{"formula": "moncheite (PtTe2)", "case": "(10-10) slab, 3.5 Å film", "xc": "WC", "remark": "doubtful: it includes the strain energy of another functional's geometry", "surface energy [J/m^2]": 0.42}
{"formula": "MgCdSSe(11-20) surface", "sg": "R3m", "case": "4.2 Å film", "xc": "PBE+D4", "remark": "doubtful: it includes the strain energy of another functional's geometry", "surface energy [J/m^2]": 0.50}
{"formula": "wurtzite InN(10-10) surface", "case": "15.5 Å film", "xc": "PET-OMat-S (machine-learned potential)", "surface energy [J/m^2]": 1.20}
{"formula": "iron cobalt selenide (FeCo2Se4)", "sg": "C2/m", "case": "(0 0 1) slab, 5.4 Å film", "xc": "PET-OMat-S (machine-learned potential)", "surface energy [J/m^2]": 0.57}